| Formula | Case | Theory | Remark | Core-level Hf 4f7/2 binding-energy shift (relative to the substrate's own line) [eV] | Initial-state part of the Hf 4f7/2 shift (relative to the substrate's own line) [eV] | Final-state (screening) part of the Hf 4f7/2 shift (relative to the substrate's own line) [eV] |
|---|---|---|---|---|---|---|
| hydroxylated m-HfO2(-111) surface with terminal OH, bridging OH and H2O coverages of 2.3, 2.3 and 2.3 nm⁻² | surface Hf atom (bonded to 6 O, and to O of the adsorbate; 2.0 Å below the adsorbate-free surface's top heavy atom) beside intact adsorbed acetylacetone (enol), coverage 0.76 per nm² | r²SCAN ΔSCF on r²SCAN+rVV10 geometries | its lab check passed, but had no case like this; at best metastable, as a reacted form is lower; less sure for a transition metal in a compound | 0.27 | 0.18 | 0.09 |